DFT results

## rhombohedral indium gallium zinc oxide (R3m), Sc substituting for Zn (ScZn), ordered model, charge +1, no free-carrier scattering, 1e20 defects/cm³
PBEsol (partly with r2SCAN force constants) + T-matrix and Boltzmann transport results
remark: the same calculation in r2SCAN missed its lab check on dopants that give free carriers; the defect's scattering is probably a little low; the real, disordered material conducts heat much less well
mean phonon-defect scattering rate at 0.5 THz (force-constant perturbation only): 0.0035 ns⁻¹
mean phonon-defect scattering rate at 1 THz (force-constant perturbation only): 0.052 ns⁻¹
mean phonon-defect scattering rate at 1.5 THz (force-constant perturbation only): 0.31 ns⁻¹
mean phonon-defect scattering rate at 2 THz (force-constant perturbation only): 1.1 ns⁻¹

## pristine InP (110) facet, O atom (bonded to O, and to In of the surface) of intact adsorbed O2, coverage 0.68 per nm²
r2SCAN+rVV10 results
remark: a bond of the surface opens
bonded O–O distance: 1.55 Å
O–In bond length to the surface: 2.14 Å
height above the topmost non-hydrogen atom of the adsorbate-free surface: -1.1 Å